Formula; Space group; System; Method; Remark; Result
InGaZnO4 quenched into the amorphous state at 3 K ps⁻¹; -; "In atom (with a share of the trapped electrons; neighbours O at 2.14, 2.29 and 2.37 Å; H at 2.16 Å; nearest metal In at 2.96 Å; 1.62 Å from the defect) at an O vacancy holding one H (charge -1; as H on metal; the missing O was bonded to 3 In; nearest metals In at 1.6 Å, In at 2.1 Å, In at 2.2 Å, Ga at 2.9 Å and Ga at 3.5 Å)"; LAK on r2SCAN geometries; "such values missed their lab check, which had only other elements; a learned potential made the glass; metals trap two of the electrons, and in HSE06 such forms are almost never as stable as charge +1"; "nuclear quadrupole interaction constant C_Q(¹¹⁵In) -419 MHz; asymmetry ηQ of the quadrupole coupling tensor 0.36"
the reaction CCN* → C2* + N* on Al-terminated γ-TiAl(110); -; -; RPBE//rev-vdW-DF2; not checked against measurements; ΔE_rxn (species adsorbed separately) -0.69 eV
CH3F* → CH3* + F* on W(110); -; -; optB88-vdW//rev-vdW-DF2; not checked against measurements; ΔE_rxn (species adsorbed separately) -2.12 eV
the fcc Cu(111) / 4 atomic planes of rock-salt HfN(001) / fcc Cu(111) junction; -; listed from the bottom up, matched at 15:8:15 surface cells, strained by up to 1.8%, close-packed rows parallel, the two leads aligned; r²SCAN; "this method missed its lab check; an idealized interface"; work of adhesion between the HfN and the upper Cu 1.97 J m⁻²
the gas-phase reaction MoO2Br2 + C6H5OH → MoO2(OC6H5)Br + HBr; -; "second reactant: a molecular model of a phenolic hydroxyl; surface modeled: an oxidised carbon mask, or a resist"; ωB97X-D3(BJ); -; "ΔS of reaction at 1 bar and 298 K -18.3 J/(mol K); zero-point energy correction to the reaction enthalpy -12.8 kJ mol⁻¹"
nitrogen incorporated in place of oxygen in the amorphous Ga2O3 network; -; mean value over the sites; HISS; "a learned potential made the glass; not checked against measurements, and a related check on crystals missed"; "reaction energy for filling the oxygen vacancy with ½N2 (charge state 0 → -1, Fermi level at the CBM, negative if favorable) -1.39 eV; reaction energy for filling the oxygen vacancy with ½N2 (charge state +2 → -1, Fermi level at the CBM, negative if favorable) -3.77 eV"
TiN; No. 225; freestanding 0.75 nm thick membrane with (110) surface orientation, made, 5-layer slab; RPBE on rescaled r2SCAN geometries; -; N(EF) 0.536 states/(eV atom)
clean molybdenum (110) surface; -; ordered monolayer of the amine C12H27N (R-NH2 → RNH2*, R = dodecyl), packing density 3.58 molecules/nm², 1 per supercell; BEEF-vdW on rev-vdW-DF2 geometries; not checked against measurements; "energy of reaction per attached molecule starting from the unfunctionalised substrate and the gas (negative if downhill) -1.58 eV; work function of the unfunctionalized surface 4.79 eV"
hydroxylated m-HfO2(-111) termination (per nm²: 2.3 terminal OH, 2.3 μ-OH, 2.3 H2O); -; "O atom (in CHO2; bonded to C, and to Hf of the surface) of reacted HCOOH (split into CHO2 (on Hf) and H (on O)), at a coverage of 0.76/nm²"; HSE06 ΔSCF on r2SCAN+rVV10 geometries; "its lab check passed, but had no case like this; other products may be lower"; "binding energy Eb of the oxygen 1s level with respect to the vacuum level of the surface without adsorbates (calibrated to one measured line) 536.89 eV; XPS chemical shift of O 1s from the substrate component 2.17 eV"
a-Si3N4 surface bearing 4.3 NH2 groups and 4.3 NH groups per nm²; -; "MoO2Cl2 adsorbed on a full inhibitor layer of butylamine (bound by BuNH2 → C4H11N*; 1.7 per nm²), less one molecule per cell,, 1.16 nm² supercell"; transition-state theory on HSE06-D3(BJ)//r2SCAN+rVV10; "not checked against measurements; one patch of a glass that a learned potential made; the slab has a lower form; with estimated vibrations"; "activation energy of non-dissociative desorption at 400 °C (Arrhenius) 1.73 eV; log10 of the molecular desorption rate constant in s⁻¹ at 250 °C 0.6; log10 of the molecular desorption rate constant in s⁻¹ at 400 °C 4.3; log10 of the molecular desorption rate constant in s⁻¹ at 550 °C 6.7"
a-SiO2, surface OH number density = 4.1 per nm²; -; "etch step (*O)2SiF2 + HF(g) → (*O)SiF3 + *OH (HF breaking the Si-O back bond; once the site has reacted with 1 HF), Si site, starting bonds (Å): F 1.57, F 1.58, O 1.59, O 1.61, cell 1.45 nm²"; r2SCAN+rVV10; "this method missed its lab check on barriers; one patch of a glass that a learned potential made; one site of one small amorphous model; the surface is metastable, as it has a lower form"; "ΔE‡ relative to the adsorbed state 1.34 eV; transition state energy with respect to the separated reactants 0.67 eV; Ea,rev 1.36 eV"
pristine Ru(0001); -; "bis(ethylcyclopentadienyl)ruthenium adsorbed on a full inhibitor layer of 1,3-dimethylimidazol-2-ylidene (bound by IMe → C5H7N2* + ½ H2; 3.8 per nm²), supercell area 1.57 nm², p_gas = 10 Pa"; transition-state theory on rev-vdW-DF2//r2SCAN+rVV10; "not checked against measurements; with estimated vibrations"; log10(equilibrium coverage) of the molecularly adsorbed species at 250 °C, as a fraction of sites and with reactions neglected -9.5
amorphous Ga-Zn mixed oxide with a molar Ga-to-Zn ratio of 5:1; -; O atom (bonded to 2 Ga and 1 Zn at 1.81 to 1.99 Å), non-defective cell, melt-quench realization 2; LAK on r2SCAN geometries; "such values missed their lab check; a learned potential made the glass"; ¹⁷O quadrupolar coupling constant C_Q 5.27 MHz
HF-induced Hf–O bond scission in Hf(OH)3-OSi(OH)3 (a cluster representing hafnium silicate) in water; -; alternative path (not the lowest found) with the incoming ligand adding to the metal first, 3 extra explicit waters, 1 M etchant; ωB97M-V/SMD//B3LYP-D4; "this method missed its lab check; the metal has fewer neighbors than in many solids, so may react far more easily than its film; the metal may hold too few waters; ωB97M-V's barriers on metals are below measured ones; forms with a further bridge, which can be much lower, were left out"; Δ‡G at 25 °C (greatest increase from the reactants or any preceding local minimum) 64.4 kJ mol⁻¹
a free-standing (001) film of 6 cation layers cut from monoclinic (P21/c) HfO2; -; 2×1 cell, bare, doped with 1 Al for Hf and 1 interstitial H per 53 Å² cell, dopants in the middle layers; LDA on r2SCAN+rVV10 geometries; not checked against measurements; "dissolution energy of aluminium from α-alumina and H2O, with monoclinic HfO2 as by-product 0.789 eV per Al; doping-induced change in vacuum-level offset (absolute value) 0.05 eV"
N(CH3)2/CoSi(100), Co/Si-terminated surface; -; surface cell area 1.17 nm²; RPBE//rev-vdW-DF2; not checked against measurements; ΔEf per adsorbate at θ = 6.0 nm⁻² (ref. CH4(g), NH3(g), H2(g)) 3.19 eV